First-principles data

crystal  space group  system  functional  remark  result
HfZrO$_4$ (HZO)  Pc  point defect Sb$_{\mathrm{Hf}}$, net spin 1 μB at charge -4 and 0 μB at charge -5  HISS  one charge is never the lowest (negative U); the same atoms are lower as another defect; an unsure charge correction; such values missed their lab check  relaxation energy (charge -4, from the geometry of charge -5) 1.33 eV; Huang Rhys factor (charge -4, from the geometry of charge -5) 50; effective phonon energy (charge -4, along the -4/-5 configuration coordinate) 23 meV; relaxation energy (charge -5, from the geometry of charge -4) 1.26 eV; Huang Rhys factor (charge -5, from the geometry of charge -4) 42; effective phonon energy (charge -5, along the -4/-5 configuration coordinate) 25 meV
4H-silicon carbide  -  (V$_{\mathrm{Si}}$–B$_{\mathrm{C}}$) defect complex, on the hexagonal site of Si and the quasi-cubic site of C, net spin 1 μB at charge +2 and 0 μB at charge +1, in a metastable form at charge +1  r²SCAN  it has rearranged away from the named sites; a lower state was found; one charge is never the lowest (negative U); the same atoms are lower as another defect; such values missed their lab check  relaxation energy (charge +2, from the geometry of charge +1) 0.27 eV; Huang Rhys factor (charge +2, from the geometry of charge +1) 4.4; effective phonon energy (charge +2, along the +2/+1 configuration coordinate) 49 meV; relaxation energy (charge +1, from the geometry of charge +2) 0.29 eV; Huang Rhys factor (charge +1, from the geometry of charge +2) 4.6; effective phonon energy (charge +1, along the +2/+1 configuration coordinate) 52 meV
zinc-blende aluminum arsenide  F$\bar{4}$3m  point defect Ti$_{\mathrm{Al}}$, net spin 0 μB at charge +1 and 1 μB at charge 0  r²SCAN  such values missed their lab check  relaxation energy (charge +1, from the geometry of charge 0) 0.15 eV; Huang Rhys factor (charge +1, from the geometry of charge 0) 5.3; effective phonon energy (charge +1, along the +1/0 configuration coordinate) 26 meV; relaxation energy (charge 0, from the geometry of charge +1) 0.15 eV; Huang Rhys factor (charge 0, from the geometry of charge +1) 5.3; effective phonon energy (charge 0, along the +1/0 configuration coordinate) 26 meV
rutile titanium dioxide  P4$_2$/mnm  point defect Hg$_{\mathrm{Ti}}$, net spin 0 μB at charge 0 and 1 μB at charge -1, in a metastable form at charge -1  HSE06  one charge is never the lowest (negative U); depends on the cell's size; from an extrapolated curve; such values missed their lab check  relaxation energy (charge 0, from the geometry of charge -1) 0.93 eV; Huang Rhys factor (charge 0, from the geometry of charge -1) 18
wurtzite aluminum nitride  -  point defect Au$_{\mathrm{Al}}$, net spin 3 μB at charge +1 and 2 μB at charge 0  r²SCAN  such values missed their lab check  relaxation energy (charge +1, from the geometry of charge 0) 0.49 eV; Huang Rhys factor (charge +1, from the geometry of charge 0) 14; effective phonon energy (charge +1, along the +1/0 configuration coordinate) 24 meV; relaxation energy (charge 0, from the geometry of charge +1) 0.50 eV; Huang Rhys factor (charge 0, from the geometry of charge +1) 14; effective phonon energy (charge 0, along the +1/0 configuration coordinate) 25 meV
monoclinic hafnium oxide  -  (Li$_{\mathrm{i}}$–Sn$_{\mathrm{Hf}}$) defect complex, net spin 0 μB at charge +1 and 1 μB at charge 0  DD-r²SCAN  one charge is never the lowest (negative U); such values missed their lab check  relaxation energy (charge +1, from the geometry of charge 0) 1.51 eV; Huang Rhys factor (charge +1, from the geometry of charge 0) 30; effective phonon energy (charge +1, along the +1/0 configuration coordinate) 46 meV; effective phonon energy (charge 0, along the +1/0 configuration coordinate) 40 meV
cubic gallium arsenide  -  point defect Ta$_{\mathrm{i}}$, net spin 3 μB at charge +2 and 2 μB at charge +1  DD-r²SCAN  such values missed their lab check  relaxation energy (charge +2, from the geometry of charge +1) 0.19 eV; Huang Rhys factor (charge +2, from the geometry of charge +1) 13; effective phonon energy (charge +2, along the +2/+1 configuration coordinate) 14 meV; relaxation energy (charge +1, from the geometry of charge +2) 0.19 eV; Huang Rhys factor (charge +1, from the geometry of charge +2) 11; effective phonon energy (charge +1, along the +2/+1 configuration coordinate) 16 meV
rutile tin dioxide  P4$_2$/mnm  point defect Hg$_{\mathrm{Sn}}$, net spin 1 μB at charge +1 and 2 μB at charge 0  DD-r²SCAN  such values missed their lab check  relaxation energy (charge +1, from the geometry of charge 0) 0.83 eV; Huang Rhys factor (charge +1, from the geometry of charge 0) 16; effective phonon energy (charge +1, along the +1/0 configuration coordinate) 46 meV; relaxation energy (charge 0, from the geometry of charge +1) 1.02 eV; Huang Rhys factor (charge 0, from the geometry of charge +1) 20; effective phonon energy (charge 0, along the +1/0 configuration coordinate) 46 meV
β-silicon nitride  -  (C$_{\mathrm{Si}}$–C$_{\mathrm{Si}}$) defect complex, net spin 1 μB at charge +1 and 0 μB at charge 0, in a metastable form at charge +1  DD-r²SCAN  the pair isn't bound at some charges; such values missed their lab check  relaxation energy (charge +1, from the geometry of charge 0) 0.90 eV; Huang Rhys factor (charge +1, from the geometry of charge 0) 12; effective phonon energy (charge +1, along the +1/0 configuration coordinate) 66 meV; relaxation energy (charge 0, from the geometry of charge +1) 0.97 eV; Huang Rhys factor (charge 0, from the geometry of charge +1) 13; effective phonon energy (charge 0, along the +1/0 configuration coordinate) 69 meV
wurtzite gallium nitride  P6$_3$mc  (V$_{\mathrm{Ga}}$–Be$_{\mathrm{Ga}}$) defect complex, net spin 2 μB at charge +2 and 1 μB at charge +1  HSE06  the same atoms are lower as another defect; such values missed their lab check  relaxation energy (charge +2, from the geometry of charge +1) 0.69 eV; Huang Rhys factor (charge +2, from the geometry of charge +1) 17; effective phonon energy (charge +2, along the +2/+1 configuration coordinate) 34 meV; relaxation energy (charge +1, from the geometry of charge +2) 0.70 eV; Huang Rhys factor (charge +1, from the geometry of charge +2) 18; effective phonon energy (charge +1, along the +2/+1 configuration coordinate) 35 meV
monoclinic ZrO2  P21/c  Ba on Zr's site, net spin 0 μB at charge 0 and 1 μB at charge -1  HISS  a lower electronic state was found; one charge is never the lowest (negative U); from an extrapolated curve; such values missed their lab check  relaxation energy (charge -1, from the geometry of charge 0) 4.32 eV; Huang Rhys factor (charge -1, from the geometry of charge 0) 110
zinc-blende gallium antimonide  -  point defect O$_{\mathrm{Sb}}$, net spin 1 μB at charge 0 and 0 μB at charge -1, in a metastable form at charge -1  HISS  one charge is never the lowest (negative U); such values missed their lab check  relaxation energy (charge 0, from the geometry of charge -1) 0.39 eV; Huang Rhys factor (charge 0, from the geometry of charge -1) 34; effective phonon energy (charge 0, along the 0/-1 configuration coordinate) 11 meV; relaxation energy (charge -1, from the geometry of charge 0) 0.27 eV; Huang Rhys factor (charge -1, from the geometry of charge 0) 23; effective phonon energy (charge -1, along the 0/-1 configuration coordinate) 12 meV
wurtzite ZnO  P63mc  S on O's site, net spin 0 μB at charge +2 and 1 μB at charge +1  DD-r²SCAN  one charge is never the lowest (negative U); from an extrapolated curve; such values missed their lab check  relaxation energy (charge +2, from the geometry of charge +1) 1.92 eV; relaxation energy (charge +1, from the geometry of charge +2) 3.08 eV
rock-salt magnesium oxide  -  point defect Pt$_{\mathrm{Mg}}$, net spin 1 μB at charge -1 and 0 μB at charge -2  r²SCAN  such values missed their lab check  relaxation energy (charge -1, from the geometry of charge -2) 2.26 eV; relaxation energy (charge -2, from the geometry of charge -1) 1.95 eV
diamond (carbon)  -  (O$_{\mathrm{C}}$–Be$_{\mathrm{C}}$) defect complex, net spin 1 μB at charge +1 and 0 μB at charge 0  DD-r²SCAN  such values missed their lab check  relaxation energy (charge +1, from the geometry of charge 0) 0.30 eV; Huang Rhys factor (charge +1, from the geometry of charge 0) 2.8; effective phonon energy (charge +1, along the +1/0 configuration coordinate) 104 meV; relaxation energy (charge 0, from the geometry of charge +1) 0.36 eV; Huang Rhys factor (charge 0, from the geometry of charge +1) 2.9; effective phonon energy (charge 0, along the +1/0 configuration coordinate) 123 meV
HfSiO$_4$ (hafnium silicate)  I4$_1$/amd  point defect Co$_{\mathrm{Hf}}$, net spin 5 μB at charge 0 and 4 μB at charge -1  r²SCAN  from an extrapolated curve; such values missed their lab check  relaxation energy (charge 0, from the geometry of charge -1) 0.71 eV; Huang Rhys factor (charge 0, from the geometry of charge -1) 18
Al$_4$Sb$_3$As  P$\bar{4}$3m  point defect Pd$_{\mathrm{Al}}$, an ordered alloy  r²SCAN+rVV10 with HSE06 band edges  unreliable, as a larger cell changes the relaxation energy greatly  relaxation energy (hole capture at charge -1) 0.13 eV; mean phonon energy (hole capture at charge -1) 23 meV
bixbyite indium oxide  Ia$\bar{3}$  point defect Br$_{\mathrm{O}}$, net spin 1 μB at charge +2 and 0 μB at charge +1  HISS  such values missed their lab check  relaxation energy (charge +2, from the geometry of charge +1) 1.17 eV; Huang Rhys factor (charge +2, from the geometry of charge +1) 54; effective phonon energy (charge +2, along the +2/+1 configuration coordinate) 19 meV; relaxation energy (charge +1, from the geometry of charge +2) 1.45 eV; Huang Rhys factor (charge +1, from the geometry of charge +2) 59; effective phonon energy (charge +1, along the +2/+1 configuration coordinate) 22 meV
alpha-alumina  -  (H$_{\mathrm{i}}$–Si$_{\mathrm{Al}}$) defect complex, net spin 1 μB at charge +1 and 0 μB at charge 0, in a metastable form at charge +1  HISS  one charge is never the lowest (negative U); such values missed their lab check  relaxation energy (charge +1, from the geometry of charge 0) 2.43 eV; Huang Rhys factor (charge +1, from the geometry of charge 0) 25; effective phonon energy (charge +1, along the +1/0 configuration coordinate) 96 meV; relaxation energy (charge 0, from the geometry of charge +1) 3.11 eV; Huang Rhys factor (charge 0, from the geometry of charge +1) 36; effective phonon energy (charge 0, along the +1/0 configuration coordinate) 85 meV
hexagonal germanium dioxide  -  point defect Mg$_{\mathrm{Ge}}$, net spin 4 μB at charge +2 and 3 μB at charge +1, in a metastable form at charge +1  DD-r²SCAN  it has rearranged away from the named sites; the same atoms are lower as another defect; the spin is unsure; such values missed their lab check  relaxation energy (charge +2, from the geometry of charge +1) 1.30 eV; Huang Rhys factor (charge +2, from the geometry of charge +1) 40; effective phonon energy (charge +2, along the +2/+1 configuration coordinate) 27 meV; relaxation energy (charge +1, from the geometry of charge +2) 1.42 eV; Huang Rhys factor (charge +1, from the geometry of charge +2) 37; effective phonon energy (charge +1, along the +2/+1 configuration coordinate) 33 meV
InGaZnO4  P2/m  Si on Ga's site next to Zn on Ga's site, with its cations ordered, net spin 1 μB at charge +1 and 0 μB at charge 0  HISS  such values missed their lab check  relaxation energy (charge +1, from the geometry of charge 0) 1.06 eV; Huang Rhys factor (charge +1, from the geometry of charge 0) 33; effective phonon energy (charge +1, along the +1/0 configuration coordinate) 27 meV; relaxation energy (charge 0, from the geometry of charge +1) 1.39 eV; Huang Rhys factor (charge 0, from the geometry of charge +1) 40; effective phonon energy (charge 0, along the +1/0 configuration coordinate) 31 meV
alpha-quartz silica  -  (K$_{\mathrm{i}}$–C$_{\mathrm{O}}$) defect complex, net spin 1 μB at charge 0 and 0 μB at charge -1  HISS  such values missed their lab check  relaxation energy (charge 0, from the geometry of charge -1) 1.23 eV; Huang Rhys factor (charge 0, from the geometry of charge -1) 20; effective phonon energy (charge 0, along the 0/-1 configuration coordinate) 52 meV; relaxation energy (charge -1, from the geometry of charge 0) 1.25 eV; Huang Rhys factor (charge -1, from the geometry of charge 0) 19; effective phonon energy (charge -1, along the 0/-1 configuration coordinate) 56 meV
diamond-cubic germanium  -  point defect Cr$_{\mathrm{Ge}}$  r²SCAN with HSE06 band edges  an unsure finite-size correction; unreliable, as a larger cell changes the relaxation energy greatly; this method missed its lab check on levels  relaxation energy (electron capture at charge 0) 0.16 eV
cubic scandium oxide  -  point defect Zr$_{\mathrm{Sc}}$, on the Sc site with 6 O neighbours at a mean 2.12 Å, net spin 0 μB at charge +1 and 1 μB at charge 0  HISS  one charge is never the lowest (negative U); such values missed their lab check  relaxation energy (charge +1, from the geometry of charge 0) 1.46 eV; Huang Rhys factor (charge +1, from the geometry of charge 0) 32; effective phonon energy (charge +1, along the +1/0 configuration coordinate) 42 meV; effective phonon energy (charge 0, along the +1/0 configuration coordinate) 40 meV; emission width at 0 K (hole capture at charge 0) 0.64 eV
cubic yttrium oxide  Ia$\bar{3}$  point defect Ni$_{\mathrm{Y}}$, on the Y site with 6 O neighbours at a mean 2.28 Å, net spin 2 μB at charge -1 and 1 μB at charge -2, in a metastable form at charge -1  r²SCAN  from an extrapolated curve; such values missed their lab check  relaxation energy (charge -2, from the geometry of charge -1) 1.71 eV
diamond cubic silicon  -  (C$_{\mathrm{i}}$–Al$_{\mathrm{Si}}$) defect complex, net spin 1 μB at charge 0 and 0 μB at charge -1, in a metastable form at charge 0  DD-r²SCAN  such values missed their lab check  relaxation energy (charge 0, from the geometry of charge -1) 0.10 eV; Huang Rhys factor (charge 0, from the geometry of charge -1) 3.1; effective phonon energy (charge 0, along the 0/-1 configuration coordinate) 32 meV; relaxation energy (charge -1, from the geometry of charge 0) 0.10 eV; Huang Rhys factor (charge -1, from the geometry of charge 0) 3.1; effective phonon energy (charge -1, along the 0/-1 configuration coordinate) 32 meV
cubic boron arsenide  -  point defect V$_{\mathrm{As}}$, net spin 1 μB at charge 0 and 0 μB at charge -1  r²SCAN  the same atoms are lower as another defect; the spin is unsure; may be a broken-symmetry spin state; such values missed their lab check  relaxation energy (charge 0, from the geometry of charge -1) 0.06 eV; Huang Rhys factor (charge 0, from the geometry of charge -1) 2.1; effective phonon energy (charge 0, along the 0/-1 configuration coordinate) 27 meV; relaxation energy (charge -1, from the geometry of charge 0) 0.06 eV; Huang Rhys factor (charge -1, from the geometry of charge 0) 2.1; effective phonon energy (charge -1, along the 0/-1 configuration coordinate) 27 meV
CuAu-type InGaAs$_2$  -  point defect Cr$_{\mathrm{Ga}}$, net spin 3 μB at charge 0 and 4 μB at charge -1  HISS  from an extrapolated curve; such values missed their lab check  relaxation energy (charge 0, from the geometry of charge -1) 0.15 eV; Huang Rhys factor (charge 0, from the geometry of charge -1) 11
tetragonal strontium titanate  -  point defect Cr$_{\mathrm{Ti}}$, net spin 2 μB at charge 0 and 3 μB at charge -1  HSE06  depends on the cell's size; may include a distortion of the host itself; such values missed their lab check  relaxation energy (charge 0, from the geometry of charge -1) 1.04 eV; Huang Rhys factor (charge 0, from the geometry of charge -1) 21; effective phonon energy (charge 0, along the 0/-1 configuration coordinate) 42 meV; relaxation energy (charge -1, from the geometry of charge 0) 1.21 eV; Huang Rhys factor (charge -1, from the geometry of charge 0) 24; effective phonon energy (charge -1, along the 0/-1 configuration coordinate) 43 meV
zinc-blende boron phosphide  F$\bar{4}$3m  point defect K$_{\mathrm{B}}$  HSE06  not converged with the cell's size; unreliable, as a larger cell changes the relaxation energy greatly  relaxation energy (hole capture at charge -1) 0.24 eV; mean phonon energy (hole capture at charge -1) 53 meV
zinc-blende InP  F-43m  Cu on In's site, net spin 2 μB at charge 0 and 1 μB at charge -1  HISS  such values missed their lab check  relaxation energy (charge 0, from the geometry of charge -1) 0.12 eV; Huang Rhys factor (charge 0, from the geometry of charge -1) 7.5; effective phonon energy (charge 0, along the 0/-1 configuration coordinate) 14 meV; relaxation energy (charge -1, from the geometry of charge 0) 0.14 eV; Huang Rhys factor (charge -1, from the geometry of charge 0) 8.4; effective phonon energy (charge -1, along the 0/-1 configuration coordinate) 15 meV
2H-MoS2  P63/mmc  interstitial H, net spin 0 μB at charge +1 and 1 μB at charge 0  r²SCAN  such values missed their lab check  relaxation energy (charge +1, from the geometry of charge 0) 0.59 eV